{"compound": "F on O's site in a stack of monoclinic HfO2(001) between TiN(111) electrodes", "system": "8.4 Å from the electrode's outer plane at interface 1, in the monoclinic HfO2, at a site bonded to 3 Hf, 6.3×10¹³ per cm²", "method": "LAK", "remark": "one site in one model; not checked against measurements", "E_f at the electrode's EF (F2 and O2 molecule references) [eV]": 0.80}
{"compound": "C on O's site near the interface of amorphous SiO2 on amorphous InGaZnO4", "system": "1.2 Å into the amorphous SiO2 from interface 1", "method": "HSE06", "remark": "one site in one model; includes a wider rearrangement of the stack; an unsure charge correction; this method missed its lab check", "(+4/+2) charge transition level above the VBM of amorphous InGaZnO4 [eV]": 2.47}
{"compound": "tetragonal TiO2 (titanium oxide)", "space_group": "I41/amd, tetragonal", "system": "(101) cleavage, anatase structure, cut between atomic planes 1.18 Å apart, with O outermost on both sides", "method": "HSE06 on r2SCAN geometries", "remark": "not checked against measurements; may depend on the slab's thickness", "relaxed cleavage energy (sum over both faces, 1×1 cell) [J m-2]": 1.237}
{"compound": "bare buckled-dimer Ge(100)-p(2×2) surface", "system": "band of the rock of CH3 bonded to N (the 3rd highest in wavenumber of 4 such; one mode per cell) at the reacting site after the step SiMe3(NMe2) → SiMe3* + NMe2*, 1.3 nm² cell", "method": "r2SCAN+rVV10", "remark": "the product may have lower forms", "band position (harmonic approximation) [1/cm]": 1105, "harmonic frequency of the deuterated isotopologue (D replacing H) [1/cm]": 845}
{"compound": "gas-phase abstraction MoO2(acac)2 + OH → MoO2(CH3C(O)CHC(CH2)O)(acac) + H2O", "system": "acac: acetylacetonate", "method": "ωB97X-D3(BJ)", "charge on Mo in the first product from Hirshfeld population analysis [e]": 0.92, "r_O–H (new bond in product 2) [angstrom]": 0.96, "Mayer bond order between the newly bonded O and H atoms in the second product": 1.00, "q_Hirshfeld(O) in product 2 [e]": -0.33}
{"compound": "amorphous phase of In-Ga-Zn-O with 1:2:1 cation stoichiometry", "system": "O atom (bonded to 1 In, 2 Ga and 1 Zn; 2.91 Å from the defect) at interstitial H (charge +1; as a hydroxyl; nearest metals Ga at 2.3 Å, Ga at 2.4 Å, In at 2.8 Å, Ga at 2.9 Å and In at 3.0 Å)", "method": "r2SCAN", "remark": "such values missed their lab check; a learned potential made the glass; includes a lasting rearrangement of the glass", "nuclear quadrupole coupling constant C_Q of ¹⁷O [MHz]": 2.14, "ηQ": 0.77}
{"compound": "amorphous Ga-Zn-O with Ga:Zn = 1:5", "system": "Zn atom (bonded to 4 O; to 3 O without the defect; 2.53 Å from the defect) at interstitial H (charge -1; as a hydroxyl; nearest metals Zn at 2.4 Å, Zn at 2.5 Å, Zn at 2.5 Å, Zn at 2.6 Å and Ga at 2.8 Å)", "method": "HSE06 on r2SCAN geometries", "remark": "such values missed their lab check; a learned potential made the glass; metals trap two of the electrons, and in HSE06 such forms are almost never as stable as charge +1; includes a lasting rearrangement of the glass", "⁶⁷Zn quadrupolar coupling constant C_Q [MHz]": 25.6}
{"compound": "the transition state of the gas-phase protolysis BBrF2 + HF → BF3 + HBr", "system": "singlet path", "method": "ωB97X-D3(BJ)", "interatomic distance R(H-Br) of the incipient bond [angstrom]": 1.72, "Mayer bond order of the developing hydrogen–bromine bond": 0.48}
{"compound": "the transition state of the gas-phase ligand exchange GaF3 + SiH2I2 → GaF2I + SiH2FI", "system": "singlet path", "method": "ωB97X-D3(BJ)", "absolute value of the imaginary frequency [1/cm]": 137, "Hirshfeld charge of the first reactant fragment [e]": -0.16}
{"compound": "Si(111) slab with H atoms on the remaining surface sites", "system": "band of the symmetric Si-H stretch of SiH2 bonded to Cl and Si (one mode per cell) at the reacting site after the step SiH2Cl2(g) → SiH2Cl* + Cl* (at two neighbouring top atoms (bare Si and bare Si)), 1.2 nm² cell", "method": "rev-vdW-DF2", "remark": "the product may have lower forms", "mean bond distance of the stretching bonds [angstrom]": 1.496}
{"compound": "splitting of I2* into 2 I* on NiSi(111) terminated by both Ni and Si, with O precoverage of 13.0 per nm²", "system": "1.16 nm² cell", "method": "harmonic transition-state theory on r2SCAN+rVV10//rev-vdW-DF2", "remark": "the same calculation in rev-vdW-DF2 missed its lab check on clean surfaces' barriers; the surface itself rearranges; the layer rearranges into a lower form than its reference; an adsorbed state may be short-lived; the layer has a lower arrangement that the search missed; counts from the reactant's rearranged layer; the top may be too high, as its layer is in a higher form than the reactant's; may include a further rebuilding of the surface; only an estimate, as no saddle converged", "log10 k_fwd (s⁻¹) at 200 °C": 13.0, "log10 k_fwd (s⁻¹) at 300 °C": 13.1, "log10 k_fwd (s⁻¹) at 400 °C": 13.1}
{"compound": "amorphous In-Ga-Zn oxide (In:Ga:Zn = 1:4:1)", "system": "O atom (neighbours Ga at 1.91 Å (which has 5 O), Ga at 2.02 Å (4 O), In at 2.32 Å (6 O), In at 2.35 Å (6 O); 1.75 Å from the defect) at an O vacancy (charge +2; the missing O was bonded to 3 Ga; nearest metals Ga at 1.6 Å, Ga at 2.3 Å, Ga at 3.0 Å, Ga at 3.2 Å and Ga at 3.3 Å), 1 eV broadening, energy scale calibrated to ZnO's measured peak", "method": "r2SCAN with half a core hole", "remark": "not checked against measurements; a learned potential made the glass; includes a lasting rearrangement of the glass", "O K-edge absorption cross section at the 1st of 4 peaks [Mb]": 1.26, "O K-edge XAS peak cross-section (peak 2 of 4) [Mb]": 0.80, "O K-edge absorption cross section at the 3rd of 4 peaks [Mb]": 0.79, "O K-edge XAS intensity at the top of peak 4 of 4 (as a cross section) [Mb]": 0.52}
{"compound": "Zr-doped Ru(0001)/bcc Ta(110) coincidence interface", "system": "one solute atom per 0.76 nm², matched at 6:5 surface cells, rotated by 19.5°, Ta strained by 0.2% and -1.8%", "method": "PBEsol", "remark": "the same calculation in r2SCAN missed its lab check; an idealized interface, with no sites tried inside the Ta; the conductor would break within itself first", "Rice-Wang change in work of separation per solute atom, solute on the Ta fracture surface (negative if embrittling) [eV]": 1.07}
{"compound": "vacancy-compensated Sc-doped Hf0.25Zr0.75O2 in the antipolar Pbca structure, 12.5% Sc on cation sites, 3.12% V_O on O sites", "system": "stress-free, one quasi-random Zr21Hf7Sc4O62 cell", "method": "r2SCAN+rVV10", "remark": "not checked against measurements", "min(apc, bpc, cpc) [angstrom]": 5.034, "second-longest pseudocubic lattice parameter [angstrom]": 5.102, "longest pseudocubic lattice parameter [angstrom]": 5.210}
{"compound": "Ge vacancy near the GeO2/Ge(001) interface", "system": "8.4 Å into the Ge from interface 2, at a site bonded to 4 Ge", "method": "HSE06", "remark": "one site in one model; not converged with the cell's size; this method missed its lab check", "optical (vertical) transition level ε_opt(-2→-3) above the valence band edge of Ge [eV]": 0.73, "reorganization energy in the final charge state, q = -2 → -3 [eV]": 0.09, "optical (vertical) transition level ε_opt(-3→-2) above the valence band edge of Ge [eV]": 0.58, "reorganization energy in the final charge state, q = -3 → -2 [eV]": 0.06, "configuration coordinate displacement ΔQ for the -2/-3 transition [amu^½ Å]": 2.0}
{"compound": "bare Rh(111)", "system": "ordered monolayer of the thiol C12H10S (R-SH → RS* + ½ H2, R = biphenyl-4-yl), 4.6 molecules per nm², 2 per cell", "method": "rev-vdW-DF2", "remark": "this kind of calculation missed its lab check; such tilts were far too large", "average tilt of the tails away from the perpendicular to the surface [degrees]": 12}
{"compound": "amorphous gallium zinc oxide (5:1 Ga:Zn) with one O replaced by F", "system": "at an O site originally bonded to Ga at 1.90 Å, Ga at 1.92 Å, Zn at 2.01 Å, Zn at 2.12 Å, Fermi level at the conduction band minimum, against ½F2 and ½O2", "method": "DD-PBE0", "remark": "a learned potential made the glass; not checked against measurements; one site in one model; includes a lasting rearrangement of the glass", "defect formation energy E^f[X^q] for q = +1 [eV]": 0.10}
{"compound": "the reaction AlCl* → Al* + Cl* on Al/Ru-terminated RuAl(110)", "method": "RPBE//rev-vdW-DF2", "remark": "this method puts whole depositions too far uphill", "ΔrE for separately adsorbed species [eV]": 0.73}
{"compound": "dried amorphous SiO2, with strained, exposed Si and 1.4 free OH per nm²", "system": "C atom (bonded to 3 H and Hf, and to Si of the surface) of intact adsorbed HfCp2Me2, coverage 0.69 per nm²", "method": "r2SCAN on r2SCAN+rVV10 geometries", "remark": "one small patch, and a learned potential made the glass; the surface is metastable, as it has a lower form; partly dissociated, with a bond stretched by over 18%; at best metastable, as a reacted form is lower", "C Bader charge (ground state) [e]": -0.73, "Bader atomic charge q(C) in the core-hole final state, hole charge counted [e]": -1.40, "number of electrons gained by the adsorbate on core-hole formation from Bader analysis, which overestimates the charge transfer": 0.16}
{"compound": "gas-phase formation of TiH3I and AlH2I from TiH2I2 and AlH3 via ligand exchange", "method": "ωB97X-D3(BJ)", "r(Ti–I) of the reacting bond in the first reactant [angstrom]": 2.50, "MBO of the reacting Ti–I bond in reactant 1": 1.24, "net charge on the Ti atom in reactant 1 by Hirshfeld partitioning [e]": 0.34, "Al–H bond length (reacting bond, second reactant) [angstrom]": 1.59, "Mayer bond order in reactant 2 of the Al–H bond involved in the reaction": 0.95, "Al Hirshfeld charge (reactant 2) [e]": 0.49}
{"compound": "a shorted capacitor of wurtzite AlN (0001) between Ru(0001) electrodes", "system": "8 cation planes thick, hcp Ru strained to fit the film, abrupt single-domain model, with 1/3 N added for each outermost cation at its top interface", "method": "LDA on r2SCAN+rVV10 geometries", "remark": "not checked against measurements", "shift in the average of the top and bottom electron barriers on switching the polarization from down to up [eV]": 0.17, "[E(P↑) − E(P↓)]/A [J m-2]": -1.06}
{"compound": "orthorhombic HfO2 (hafnium oxide)", "space_group": "Pca21, orthorhombic", "system": "nitrogen replacing oxygen (NO), on the O site with 3 Hf neighbours at a mean 2.10 Å, net spin 1 μB at charge 0 and 0 μB at charge -1, in a metastable form at charge -1", "method": "DD-r2SCAN", "remark": "such values missed their lab check", "emission linewidth at 0 K for electron capture by the 0 charge state [eV]": 0.53, "PL FWHM (0 K, hole capture, initial charge -1) [eV]": 0.54}
{"compound": "O interstitial close to the Ge(001)/HfO2 interface", "system": "0.5 Å into the Ge from interface 1, the upper (001) face of Ge against HfO2, bonded to 2 Ge at charge +2, bonded to 1 Ge + 1 Hf at charge -2", "method": "HSE06", "remark": "one site in one model; includes a wider rearrangement of the stack; the defect moves or rebonds away from this site; not converged with the cell's size; its depth differs with its charge; this method missed its lab check", "effective U for charge state 0 [eV]": 1.73, "effective U for charge state -1 [eV]": -1.45}
{"compound": "bare, distorted (100) surface of cubic TaN", "system": "N atom (bonded to C and W, and to Ta of the surface) of intact adsorbed W(NtBu)2(NMe2)2, coverage 0.65 per nm²", "method": "r2SCAN ΔSCF on r2SCAN+rVV10 geometries", "remark": "not checked against measurements; the thin slab distorts; the surface is metastable, as it has a lower form; the slab is probably too thin, so it may be 0.4 eV off; at best metastable, as a reacted form is lower; a bond of the surface opens", "core-level N 1s binding-energy shift (relative to N bonded to C and W in gaseous W(NtBu)2(NMe2)2, after adding the adsorbate-free surface's work function) [eV]": -1.12, "initial-state part of the N 1s shift (relative to N bonded to C and W in gaseous W(NtBu)2(NMe2)2, after adding the adsorbate-free surface's work function) [eV]": 0.98, "final-state (screening) part of the N 1s shift (relative to N bonded to C and W in gaseous W(NtBu)2(NMe2)2, after adding the adsorbate-free surface's work function) [eV]": -2.10}
{"compound": "4H-SiC", "space_group": "P63mc", "system": "B on Si's site next to C on Si's site, 4H polytype, charge +1, on the Si site with 4 C at 1.88 to 1.89 Å, atom: B with 3 C at 1.63 Å, part of the defect", "method": "r2SCAN", "net Bader charge on B in the ground state [e]": 1.79}
{"compound": "amorphous phase of In-Ga-Zn-O with 1:1:2 cation stoichiometry", "system": "O atom (bonded to 3 Zn; to 1 In and 3 Zn without the defect; 3.08 Å from the defect) at an O vacancy with one H 3.4 Å away (charge -1; as H on metal; the missing O was bonded to 1 Ga and 3 Zn; the metals nearest to the vacant site are Zn at 1.5 Å, Ga at 1.6 Å, Zn at 2.8 Å, Zn at 3.3 Å and Zn at 3.4 Å)", "method": "LAK on r2SCAN geometries", "remark": "such values missed their lab check; a learned potential made the glass; metals trap two of the electrons, and in HSE06 such forms are almost never as stable as charge +1", "nuclear quadrupole coupling constant C_Q of ¹⁷O [MHz]": 4.31}
{"compound": "bilayer of HfSSe (S-Hf-Se from the bottom) on HfSSe (Se-Hf-S from the bottom) sliding from AcB CaB to AcB AbC stacking", "system": "sites lettered from the bottom, anions in capitals", "method": "rev-vdW-DF2", "remark": "the same calculation in r2SCAN+rVV10 missed its lab check; sensitive to the choice of valence shells", "Frenkel–Kontorova width of a shear-type domain wall [nm]": 4.64}
{"compound": "H_i defect in amorphous In-Ga-Sn oxide, cation ratio In:Ga:Sn = 4:1:1", "system": "155-atom sample no. 1", "method": "HSE06 (relaxed in HSE06) + transition-state theory with r2SCAN prefactors", "remark": "a learned potential made the glass; the activation energy is too high, to judge by measurements on In-Ga-Zn oxides", "log10 of the diffusion prefactor in cm²/s (charge +1, 100 to 400 °C)": -1.7}
{"compound": "initially bare W(110), then modified (added Cl: 1.2 per nm²)", "system": "recoil ejection of WCl from the surface, kick along the outward normal to the group WCl as a whole with ligands that it shared with its neighbours, which has 10 W-W and 2 Cl-W bonds to the surface and whose W lies 1.91 Å below the highest atom, 0.85 nm² cell at 0 K", "method": "RPBE on r2SCAN geometries", "remark": "the same calculation in r2SCAN missed its lab check on differences between elements' cohesive energies", "E_removal (neutral WCl to infinite separation, unrelaxed) [eV]": 9.65}
{"compound": "the reaction NiCp(NO)* → Ni(NO)* + (Cp)* on Ni-terminated δ-Ni2Si(100) (axes b < a < c) precovered with 2.9 N(CH3)2 per nm²", "system": "1.05 nm² cell", "method": "optB88-vdW//rev-vdW-DF2", "remark": "the same calculation in rev-vdW-DF2 missed its lab check on clean surfaces' barriers; the layer rearranges into a higher form than its reference, and a lower one may exist; an adsorbate's ring lies on the surface, and has nearly left its metal; the barrier may be too high, as the path starts above the reactants' lowest state; a lower path, on which other bonds change too, may exist", "ETS − EIS, with the adsorbed reactant as initial state [eV]": 1.39}
{"compound": "Ta4N5", "space_group": "I4/m", "system": "Cr on Ta's site", "method": "r2SCAN", "remark": "not checked against measurements", "defect formation energy of dissolved Cr, chemical potentials fixed by bulk Cr and bulk Ta [eV]": 1.15}
{"compound": "AlN (aluminum nitride)", "system": "scandium–vacancy complex (ScAl–VN), charge +2, spin 1/2, about Cs symmetry, nucleus: Al with 4 N at 1.88 to 1.93 Å, 5.36 Å from the atom with the most spin, mean of 2 alike", "method": "DD-PBE0 on HSE06 geometries", "remark": "rough, as it's sensitive to the k-mesh; the isotropic part lacks core polarization", "²⁷Al Fermi contact coupling A_iso [MHz]": 12.3, "b(²⁷Al) = (A∥ − A_iso)/2 [MHz]": 0.70}